Q: What does r2SCAN on r2SCAN+rVV10 geometries give for a B atom (bonded to 3 Cl, and to N of the surface) of intact adsorbed BCl3 on AlN (10-10) face with all top aluminum sites singly occupied by NH2 and all top nitrogen sites singly occupied by hydrogen (adsorbate coverage of 1.08 per nm²)?
A: The ground-state q_Bader(B) is 2.09 e, the final-state partial charge on B from Bader analysis, including the charge of the core hole is 0.73 e and the increase in the adsorbate's Bader electron population with the core hole (an overestimate of the charge transfer) is 0.59.